Calculated properties

an antiparallel bilayer of PtS2 sliding from AbC AcB to AbC BaC stacking, at +4% biaxial strain, sites lettered from the bottom, anions in capitals / rev-vdW-DF2 (remark: not checked against measurements; this method probably binds layers somewhat too strongly) / binding energy per area between adjacent layers 21.71 meV/Å^2 / sliding energy barrier 29.14 meV per unit cell / sliding barrier per area ΔE/A 2.473 meV/Å^2
tetragonal SrTiO3(001), SrO-ended, hydroxylated and restructured, bearing OH bridged between two Sr as well as lattice OH, with 1.7 OH nm⁻² replaced by Cl, A = 1.21 nm² per surface cell / r2SCAN+rVV10 / avg. Bader partial charge, added Cl on 2 Sr -0.81 e / mean Cl-Sr bond distance for added Cl coordinated to 2 Sr 2.965 Å
MgO, B–Sc complex (B_Mg–Sc_Mg), charge -1, spin 1/2, about Cs symmetry, nucleus: B with 1 O at 1.37 Å, 2 Mg at 2.33 Å and 1 Sc at 2.38 Å, part of the defect and with the most spin / hybrid DFT (HSE06) (remark: in a test radical the isotropic part was over 25% off the all-electron value) / smallest-magnitude principal value of the ¹¹B hyperfine tensor 207 MHz / intermediate-magnitude principal value of A(¹¹B) 212 MHz / boron-11 HFC principal value (largest in magnitude) 321 MHz / core-polarization contribution to the ¹¹B isotropic hyperfine coupling constant -42.2 MHz
hydroxylated monoclinic ZrO2(-111) surface (4.5 bridging OH/nm²), I atom (bonded to Si) of intact adsorbed SiH2I2, coverage = 0.75/nm2 / PBEsol ΔSCF on r2SCAN+rVV10 geometries (remark: its lab check passed, but had no case like this; at best metastable, as a reacted form is lower; a bond of the surface opens) / E_B(I 3d5/2) (adsorbate-free surface E_vac = 0, calibrated to one experimental line) 623.37 eV
Ti(C6H6)2 adsorbed on a silicon-terminated C54 TiSi2(111) surface already carrying 3.9 N(CH3)2 per square nanometer, lateral cell area: 1.82 nm² / rev-vdW-DF2 (remark: this method missed its lab check on clean surfaces; it binds differently on the clean surface) / E_ads − E_ads(clean surface), positive if weaker 0.53 eV
AlN(10-10), with one NH2 on each top Al and one H on each top N, surface N atom (bonded to 2 H and Al, and to Ga of the adsorbate; donating 2 H bonds to N; 0.1 Å above the adsorbate-free surface's top heavy atom) beside intact adsorbed GaMe3, coverage 1.08 per nm² / PBEsol ΔSCF on r2SCAN+rVV10 geometries (remark: its lab check passed, but had no case like this) / E_B(N 1s) (adsorbate-free surface E_vac = 0, calibrated to one experimental line) 402.49 eV / N 1s binding energy shift relative to the substrate peak 1.55 eV
isolated slab with 8 metal-atom layers built from bulk ferroelectric Pca21 Hf0.5Zr0.5O2 in the (101) orientation, polar axis: c, ordering: alternate Hf and Zr planes, adsorbate loading per face: 3 HCl per 37 Å² / r2SCAN+rVV10 (remark: not checked against measurements; it may have no barrier to the lower form; only metastable) / cation-plane spacing d(1–2), numbered inwards from the face at the positive end of the polarisation 1.872 Å / cation-plane spacing d(2–3), numbered inwards from the face at the positive end of the polarisation 2.119 Å / cation-plane spacing d(3–4), numbered inwards from the face at the positive end of the polarisation 1.683 Å / cation-plane spacing d(4–5), numbered inwards from the face at the positive end of the polarisation 1.865 Å / cation-plane spacing d(5–6), numbered inwards from the face at the positive end of the polarisation 1.834 Å / cation-plane spacing d(6–7), numbered inwards from the face at the positive end of the polarisation 1.838 Å
amorphous phase of In-Ga-Zn-O with 2:3:1 cation stoichiometry, In atom (with a share of the trapped electrons; neighbours O at 2.09, 2.27, 2.30, 2.46 and 2.50 Å; nearest metal In at 2.85 Å; 2.3 Å from the defect) at an O vacancy (charge 0; the missing O was bonded to 3 In and 1 Ga; nearest metals In at 1.7 Å, In at 2.3 Å, Ga at 2.5 Å, Ga at 2.8 Å and In at 2.8 Å) / HSE06 on r2SCAN geometries (remark: such values missed their lab check, which had only other elements; a learned potential made the glass) / ¹¹⁵In NMR quadrupolar coupling parameter C_Q -250 MHz / asymmetry parameter of the nuclear quadrupole interaction 0.74
a single O adatom on Nb(100) / DFT-PBEsol (remark: the same calculation in r2SCAN+rVV10 missed its lab check on barriers) / E_a for hopping along the fast-diffusion direction 0.623 eV
initially bare ZrN(100), after replacing 4.8 N per nm² by O, 0.84 nm² cell / r2SCAN+rVV10 (remark: from a provisional projection) / initial-state average ICOHP of the back bonds to N left unbroken, for surface Zr that gains 2 added O neighbours -3.75 eV / back-bond strength as mean ICOHP after modification, intact Zr–N bonds of surface Zr bonded to 2 added O -3.99 eV
product complex (PC) for Rh(CH2CHCH2)(CO)2 + HBr → RhBr(CO)2 + CH3CHCH2 (protolysis, gas phase), spin multiplicity 1 / ωB97X-D3(BJ) / entropy with respect to the infinitely separated reactants (298 K, 1 bar) -130.6 J/(mol K) / sum of Hirshfeld atomic charges Σq over the fragment from reactant 1 0.28 e
vacancy-compensated Sr-doped Pca2₁ Hf0.5Zr0.5O2, Sr on 6.25% of cation sites and vacancies on 3.12% of O sites, film orientation (001), biaxial strain 0%, one Hf15Zr15Sr2O62 SQS, switching path: uniform, via Pbcm, oxygen through the cation planes / r2SCAN+rVV10 / mean displacement of the anion sublattice relative to the cation sublattice 0.680 Å / effective anion charge averaged over the switching path -2.01 e